DFT results

compound & symmetry & case & theory & remark & result \\
\hline
Zr$_2$SSe$_2$Te & Pm, No. 6 & +1.6% uniaxial strain along [001] & HSE06+D3(BJ) & doubtful: the gap is so narrow that the bands may be crossed or inverted & computed direct band gap 0.427 eV \\
InAsS & P2$_1$/m, No. 11 & +0.8% uniaxial strain along [100] & r2SCAN & - & lattice constant a 4.057 Å; cell parameter along the b axis 3.887 Å; lattice constant c 8.500 Å; volumetric mass density 5.516 g/cm3; average nearest-neighbour interatomic distance 2.534 Å; shortest bond length from S to its first coordination sphere 2.545 Å \\
Ti2InAl & I-4m2 & - & PBEsol & - & lowest optical-branch frequency at the BZ center (negative for an imaginary mode) 143.3 cm⁻¹; ρ$_{ab}$ (phonon-limited, 300 K) 37.78 uOhm cm; ρ$_c$ (phonon-limited, 300 K) 25.38 uOhm cm; λ 0.155; conduction-electron mean free path at room temperature 9.742 nm \\
B5N4P & I-4 & - & r2SCAN & without LO-TO splitting & highest optical phonon frequency at Γ 1077 cm⁻¹ \\
ZrAgCu & I4mm, No. 107 & - & BEEF-vdW & - & volume 17.8 Å³ per atom \\
Sn3Si2 & Imm2 & - & r2SCAN & without LO-TO splitting & highest optical phonon frequency at Γ 384 cm⁻¹ \\
Ba$_4$Ga$_4$AlSi$_3$ & I$\bar{4}$2m, No. 121 & - & MACE-MPA-0 (machine-learned potential) & - & volume 27.7 Å³ per atom \\
Cd3Hg2Se5 & I-4m2 & +1% uniaxial strain along [100] & MACE-MPA-0+D3(BJ) (machine-learned potential) & without LO-TO splitting & highest optical phonon frequency at Γ 185 cm⁻¹ \\